DFT results

Crystal & Theory & Remark & Formation energy [eV atom⁻¹] \\
\hline
a-Si$_{0.7}$Al$_{0.24}$La$_{0.06}$ON$_{0.56}$ & r2SCAN & a learned potential made the glass & -2.277 \\
amorphous Ge18Sb9Te59.9Se13.1 & r²SCAN+D3 & a learned potential made the glass & 0.00448 \\
a-Se$_{68}$Ge$_{20}$Ga$_{12}$ & r²SCAN+D3 & a learned potential made the glass & -0.283 \\
a-Te$_{56.6}$As$_{31}$Se$_{12.4}$ & r²SCAN+D3 & a learned potential made the glass & 0.0912 \\